First-principles data

Formula  Functional  Result
orthorhombic Sr₂Ta₂O₇(010)/tetragonal SnO₂(110) heterointerface, fit 2  r2SCAN+rVV10 with HSE06 band edges  VBM of Sr₂Ta₂O₇ relative to SnO₂ 2.27 eV; CBM of Sr₂Ta₂O₇ relative to SnO₂ 3.77 eV
monoclinic BaBiO₃(201̄)/trigonal MgCl₂(0001) heterointerface  r2SCAN+rVV10 with HSE06 band edges  VBM of BaBiO₃ relative to MgCl₂ 5.17 eV; CBM of BaBiO₃ relative to MgCl₂ -1.24 eV
tetragonal MnO₂(110)/cubic GaSb(110) heterointerface  r2SCAN+rVV10 with HSE06 band edges  VBM of MnO₂ relative to GaSb -1.57 eV; CBM of MnO₂ relative to GaSb -0.408 eV
I41/amd BaCu2O2(001) on P-3m1 CaCd2Sb2(0001)  r2SCAN+rVV10 with HSE06 band edges  VBM of BaCu₂O₂ relative to CaCd₂Sb₂ -1.21 eV; CBM of BaCu₂O₂ relative to CaCd₂Sb₂ 0.795 eV
tetragonal Ca₄Sb₂O(001)/cubic PbS(100) heterointerface  r2SCAN+rVV10 with HSE06 band edges  VBM of Ca₄Sb₂O relative to PbS 0.338 eV; CBM of Ca₄Sb₂O relative to PbS 1.26 eV
rhombohedral Ba₃As₂O₈(0001)/hexagonal GaN(112̄0) heterointerface  r2SCAN+rVV10 with HSE06 band edges  VBM of Ba₃As₂O₈ relative to GaN -2.02 eV; CBM of Ba₃As₂O₈ relative to GaN 1.05 eV
orthorhombic Sb₂Se₃(100)/tetragonal CuInSe₂(110) heterointerface  r2SCAN+rVV10 with HSE06 band edges  VBM of Sb₂Se₃ relative to CuInSe₂ -0.650 eV; CBM of Sb₂Se₃ relative to CuInSe₂ -0.0504 eV
Pmc21 ScAlN2(010) [wurtzite (10-10)] on Pnma Na2S5(110)  r2SCAN+rVV10 with HSE06 band edges  VBM of ScAlN₂ relative to Na₂S₅ 0.289 eV; CBM of ScAlN₂ relative to Na₂S₅ 1.72 eV